compound	symmetry	case	theory	remark	result
rutile cell of 8 TiO2 formula units in which 2 Ga and 2 Sb occupy Ti sites	-	lowest arrangement found, stress-free, space group Cmmm, the ideal rutile cell's axes a ≤ b	DFT-PBEsol	not checked against measurements	cell parameter a 4.621 Å; b-axis length 4.621 Å; c-axis lattice constant 2.988 Å; unit-cell volume per formula unit (V/Z) 31.91 Å3; greatest deviation of any interaxial angle from 90° 0.1 degrees
gas-phase dissociation MoCp(CO)2 → Mo(CO)2 + Cp	-	-	r2SCAN-D4//ωB97X-D3(BJ)	not checked against measurements; a ground state's spin is unsure	bond dissociation energy (BDE) at 0 K 4.20 eV
gas-phase reaction CF3I → CF2I + F	-	-	ωB97M(2)//PBE0-D3(BJ)	-	ΔH_diss(298 K) of the bond 498.7 kJ mol⁻¹
c-[CCCHCHCH]* → CCHCHCHC* on Mo(110)	-	-	optB88-vdW//rev-vdW-DF2	the same calculation in rev-vdW-DF2 missed its lab check	transition-state energy relative to the adsorbed reactant 0.84 eV
the gas-phase dissociative electron attachment e⁻ + SbBr3 → SbBr2⁻ + Br	-	-	ωB97M-V//ωB97X-D3(BJ)	not checked against measurements; a ground state's spin is unsure	thermochemical threshold at 0 K 0.68 eV
gas-phase reaction HfF4(PH3) → HfF4 + PH3	-	-	PBE0-D3(BJ)	-	d(Hf-P) to the leaving ligand in the reactant 2.951 Å; total Mayer-Wiberg bond order to the leaving ligand 0.31; relaxed force constant of the cleaved bond, before cleavage 38 N/m; QTAIM charge of the leaving ligand in the reactant 0.10 e; electronic dissociation energy to frozen fragments 66 kJ mol⁻¹
gaseous SiCl(AsH3)	-	name: (arsine)chlorosilicon	ωB97M-V//ωB97X-D3(BJ)	not checked against measurements	adiabatic ionization energy (AIE) 6.41 eV
electron-induced dipolar dissociation of gaseous CuCl(CO) into Cl⁻ and Cu(CO)⁺	-	-	CCSD(T)//ωB97X-D3(BJ)	not checked against measurements	thermochemical threshold at 0 K 8.15 eV
gas-phase dissociative ionization e⁻ + Si(iPr)F3 → Si(iPr)F2⁺ + F + 2 e⁻	-	-	ωB97M-V//ωB97X-D3(BJ)	not checked against measurements	thermochemical threshold at 0 K 14.31 eV
single gas-phase pair of neutral In and Ir atoms	-	lowest electronic state found, relative to the separate atoms	scalar-relativistic PBE0	not checked against measurements; lacks spin-orbit coupling, which matters here	E_int at R = 1.8 Å 6.574 eV; E_int at R = 2 Å 0.529 eV; E_int at R = 2.2 Å -1.762 eV; E_int at R = 2.4 Å -2.573 eV
IrAl	Pm-3m	V(Ir)^0, removed Ir referred to the pure element	RPBE on rescaled r2SCAN geometries	not checked against measurements; the real crystal is probably full of vacancies, unlike this ideal one	E_f 0.59 eV
β-Si3N4	-	vacancy on the Si sublattice, charge -4, no free-carrier scattering, averaged over directions	HSE06 (partly with r2SCAN force constants) + T-matrix and Boltzmann transport	the same calculation in r2SCAN missed its lab check on dopants that give free carriers; the defect's scattering is probably a little low; this method makes the pure crystal's conductivity far too high; a defect's relative effect may be much too large; a lower structure may have been missed; this charge state may not be the stable one	defect concentration for a 10% reduction in lattice thermal conductivity at room temperature 3.9e+18 per cm³; defect concentration for a 50% reduction in lattice thermal conductivity at room temperature 5.6e+19 per cm³
GaMe3 adsorbed on bare wurtzite ZnO(10-10)	-	coverage 0.75 per nm², intact	r2SCAN+rVV10	partly dissociated, with a bond stretched by over 18%	surface deformation energy 0.67 eV; deformation energy of the adsorbate 1.67 eV; interaction energy of the deformed adsorbate and surface -4.10 eV; non-local van der Waals contribution to the adsorption energy -0.39 eV
Zr(OtBu)4 adsorbed on hydroxylated α-Al2O3(0001), with 15.3 bridging OH per nm²	-	coverage 0.73 per nm², intact	rev-vdW-DF2//r2SCAN+rVV10	not checked against measurements	adsorption energy (negative if bound) -0.94 eV
bare m-HfO2(-111) surface	-	Cl atom (bonded to Si, and to Hf of the surface) of intact adsorbed SiMe3Cl, coverage 0.76 per nm²	PBEsol ΔSCF on r2SCAN+rVV10 geometries	its lab check passed, but had no case like this; at best metastable, as a reacted form is lower	Cl 2p3/2 XPS peak position on a binding-energy scale zeroed at the adsorbate-free surface's vacuum level and calibrated with one measured line 205.36 eV
a-InGaZnO4 obtained at a quenching rate of 270 K ps⁻¹	-	Zn atom (bonded to 4 O; 1.85 Å from the defect) at an O vacancy (charge +2; the missing O was bonded to 1 In and 2 Zn; nearest metals Zn at 1.9 Å, Zn at 2.3 Å, In at 2.4 Å, Zn at 3.3 Å and In at 3.3 Å)	LAK on r2SCAN geometries	such values missed their lab check; a learned potential made the glass	⁶⁷Zn quadrupole coupling constant (C_Q) 34.6 MHz
ordered Hf0.5Zr0.5O2	Pc	C(O)–Si(Hf), polar orthorhombic phase, Hf and Zr in alternate (001) planes, charge +4, at a 4-fold site of O, C1 symmetry, local vibrational mode: the 4th highest of 5	DFT-r2SCAN	-	fraction of the mode's kinetic energy on one O atom 1.75 Å from the defect Si atom 0.02
formation of [InI(H2O)5]²⁺ from [In(H2O)6]³⁺ and I⁻ in aqueous solution with release of H2O	-	-	r2SCAN-D4/SMD//B3LYP-D4 with no outer waters	the same calculation in ωB97M-V/SMD missed its lab check; the method's mean absolute error on like measurements is 8.8 log units	decadic logarithm of the complexation constant at 25 °C 9.1
tetragonal (P42/nmc) ZrO2 with Si on 6.25% of the cation sites	-	stress-free, one quasi-random Zr30Si2O64 cell	r2SCAN+rVV10	-	V per cation 33.41 Å3
a-InGaZnO (In:Ga:Zn = 4:2:3)	-	In atom (bonded to 5 O; 3.68 Å from the defect) at interstitial H (charge -1; as a hydroxyl; nearest metals Zn at 2.3 Å, Zn at 2.5 Å, Zn at 2.7 Å, In at 2.7 Å and In at 2.8 Å)	LAK on r2SCAN geometries	such values missed their lab check, which had only other elements; a learned potential made the glass; it may ionize in a larger cell; metals trap two of the electrons, and in HSE06 such forms are almost never as stable as charge +1	¹¹⁵In C_Q 117 MHz
unimolecular decomposition ZrH3(SH)⁻ → H⁻ + ZrH2(SH) in vacuum	-	-	ωB97M-V//ωB97X-D3(BJ)	not checked against measurements	dissociation energy at 0 K 3.51 eV
the reaction SiFN(CH3)2* → N(CH3)2* + SiF* on Si-terminated CoSi2(111)	-	-	harmonic transition-state theory on r2SCAN+rVV10//rev-vdW-DF2	the same calculation in rev-vdW-DF2 missed its lab check on barriers	log10 k_f(200 °C) in s⁻¹ 8.6; log10 k_f(300 °C) in s⁻¹ 9.4; log10 k_f(400 °C) in s⁻¹ 9.9; log10(k_rev/s⁻¹) at 300 °C, per site at unit coverages 8.1
Ru(EtCp)2 adsorbed on bare TiN(100)	-	coverage 0.86 per nm², intact	r2SCAN+rVV10	-	surface deformation energy 0.02 eV; deformation energy of the adsorbate 0.05 eV; interaction energy of the deformed adsorbate and surface -1.13 eV; non-local van der Waals contribution to the adsorption energy -0.76 eV
the gas-phase dissociative ionization e⁻ + SiCl2(py) → SiCl2⁺ + pyridine + 2 e⁻	-	py: pyridine	B2GP-PLYP-D3(BJ)//ωB97X-D3(BJ)	not checked against measurements	thermochemical threshold at 0 K 10.58 eV
NH2/H-terminated AlN(10-10) (one NH2 on each top-layer Al, one H on each top-layer N)	-	surface N atom (bonded to 2 H and Al, and to Al of the adsorbate; donating 2 H bonds to N; level with the adsorbate-free surface's top heavy atom) beside the adsorbed product of the step N-AlMe(OiPr)* + NH3 → N-Al(NH2)(OiPr)* + CH4 (earlier: AlMe2(OiPr) monomer binds at N-H and loses Me as CH4), coverage 1.08 per nm²	r2SCAN+rVV10	the product may have lower forms	N–H bond length 1.02 Å; N–Al bond length 1.89 Å; substrate–adsorbate bond distance d(N–Al) 1.93 Å; minimum d(H···A) for hydrogen bonds donated to N 2.15 Å
PH3 adsorbed on the (110) facet of Mo3Si with Si as the terminating layer	-	-	RPBE//rev-vdW-DF2	the same calculation in rev-vdW-DF2 missed its lab check	adsorption energy E_ads (negative = bound) -0.82 eV
NiCl2(10-14) surface with one added formula unit of NiCl2	-	reaction Ni* + Cl* + CH4(g) → Ni(CH3)* + HCl(g) at the added Ni atom (originally bonded to 4 Cl), 1.44 nm² cell	rev-vdW-DF2//r2SCAN+rVV10	not checked against measurements; another spin state is close in energy	ΔE of ligand uptake 0.90 eV
free-standing ZrO2 slab (parent phase: monoclinic P21/c, orientation: (110), cation layers: 6)	-	bare	r2SCAN+rVV10	not checked against measurements; the k-mesh can miss a band edge	bulk-referenced electron affinity (average of the two surfaces) 1.92 eV
Si(100)-(2×1):H with one H per dimer atom	-	reaction Mo(NMe2)4 → Mo(NMe2)3* + NMe2* (opening one of the surface's Si-Si bonds; Mo(NMe2)4 = tetrakis(dimethylamido)molybdenum), 1.18 nm² cell	HSE06-D3(BJ)//r2SCAN+rVV10	not checked against measurements	E(adsorbed products) − E(separated reactants) -0.71 eV
polar orthorhombic (Pca21) HfO2 with Ce on 6.25% of the cation sites	-	(111) film at 0% biaxial strain, one quasi-random Hf30Ce2O64 cell, uniform polarization reversal with oxygen crossing the cation planes, through Pbcm	r2SCAN+rVV10	not checked against measurements	polarisation switching barrier 167.2 meV per formula unit; E_reversed − E_initial (dopants fixed in place) -0.1 meV per formula unit; ½ΔP on switching, c-axis component 69.2 μC/cm2; out-of-plane component of the spontaneous polarization (P_s) 40.4 μC/cm2
β-Ga2O3	-	Se(O), charge 0, on the O site with 3 Ga at 1.84 to 1.94 Å, atom: O with 3 Ga at 1.82 to 1.91 Å, 3.2 Å from the defect	HSE06 ΔSCF on r2SCAN geometries	such values missed their lab check	O 1s BE shift referenced to the same crystallographic site in the pristine host 0.09 eV; ΔE_B(O 1s) relative to the perfect-crystal O site average 0.22 eV
a-InZnO (In:Zn = 2:1)	-	O atom (bonded to 2 In and 2 Zn at 2.07 to 2.11 Å), defect-free, quenched sample 2	r2SCAN with semicore states	such values missed their lab check; a learned potential made the glass; the sign means little, as η is near 1	¹⁷O QCC (C_Q) -3.18 MHz